Calculations on SnSi2O6 (C222) with r2SCAN meta-GGA yield a volume of 16 Å³ per atom.
Calculations on ordered AlSb0.75P0.25 (P-43m) with B3LYP yield a computed direct gap E_g,dir of 2.218 eV.
With PET-OMat-S (machine-learned potential), we obtain for IrMo2Al (P4/mmm) a polycrystalline shear modulus in the Voigt-Reuss-Hill approximation of 100.7 GPa, an aggregate Young's modulus Y (VRH) of 263.2 GPa, an elastic tensor component C11 of 441.4 GPa, an elastic tensor component C12 of 86.40 GPa, an elastic tensor component C13 of 185.9 GPa and an elastic tensor component C33 of 261.9 GPa.
With WC, we obtain for PbSi4C5 (P3m1) a density of states N(E) averaged over approximately E_F ± 0.2 eV of 0.041 states/eV per atom.